DFT results

At the WC level, a hcp metallic silver(0001) slab (space group P63/mmc, no. 194) (d_slab = 11.8 Å) shows a density of electronic states g(E) within roughly 0.2 eV on either side of the Fermi level of 0.295 states/eV per atom.
At the r²SCAN+rVV10+SOC level, TiNbB2 (space group Amm2, no. 38) shows a density of electronic states g(E) within roughly 0.2 eV on either side of the Fermi level of 0.380 states/eV per atom and a mean carrier speed at the Fermi energy of 4.666 10⁵ m/s.